Computed values

| compound | symmetry | case | method | remark | result | measured |
|---|---|---|---|---|---|---|
| HgPbZn3S3Te2 | Cm | - | DFT-r2SCAN | - | E_form -0.54 eV/atom | - |
| Na2UO4 | I4/mmm | - | DFT-r2SCAN | - | E_form -2.73 eV/atom | Na2UO4 (β): formation enthalpy -1884.6 kJ/mol (298.15 K, solution calorimetry) |
| CsRbHfBr6 | I-4 | - | DFT (LDA) | doubtful: it includes the strain energy of another functional's geometry | energy of mixing ΔE_mix (reference states: Rb2HfBr6 and Cs2HfBr6, both in space group I4/m) 1.007 meV per atom | - |
| ScPd2Zn | P4/mmm | - | PET-OMat-S (machine-learned potential) | - | lowest optical phonon frequency at Γ (imaginary shown as negative) 100.2 cm^-1 | - |
| fluorite-type barium chloride | - | - | DFT-r2SCAN | - | E_form -2.94 eV/atom | BaCl2 (Pnma): formation enthalpy -860.1 kJ/mol, or -2.971 eV/atom (298.15 K) |
| AlB5N6 | P3m1 | (0001) in-plane biaxial strain of +0.75% | DFT-r2SCAN | - | calculated band-gap energy 4.16 eV | - |
| ordered GaP0.5As0.25Sb0.25 | P3m1 | +2% axial strain along [1-100] at fixed cross-section | DFT-PBEsol | - | E(ε) − E(0) 3.125 meV per atom; uniaxial normal stress (compression negative) 2.316 GPa | - |
| WPt2Cu | P4/mmm | +1.5% biaxial strain in the (100) plane, other dimensions held | DFT-r2SCAN | without LO-TO splitting | ω_max(Γ) 193 cm^-1 | - |
| HfCoNiSi3 | R3m | (0001) in-plane biaxial strain of +0.5% | DFT-r2SCAN | - | volume 14.5 A^3/atom | - |
| WMo2Ni | I4/mmm | - | DFT-r2SCAN | - | volume 14.5 A^3/atom | - |
| KMgSb | P4/nmm | - | DFT (LDA) | - | E_form -0.64 eV/atom | - |
| Mn2As | P4/nmm | - | DFT-HSE06 | - | magnetic moment 2.94 μB per atom | - |
| ScZr3N | Pm-3m | - | DFT-r2SCAN | - | unit-cell parameter a 4.568 angstrom; density 5.795 g/cm^3; avg. NN distance rNN 2.473 angstrom | - |
| VAu | P4/nmm | at p = 16 GPa | LDA (VWN) | - | magnetic moment 0.00 μB per atom | - |
| GaCl2I | C2/m | - | r2SCAN+D3(BJ) | - | volume 34.4 A^3/atom | - |
| YLaAl4 | F-43m | - | WC | - | D(E) averaged from about 0.2 eV below to about 0.2 eV above EF 0.704 states/eV per atom | - |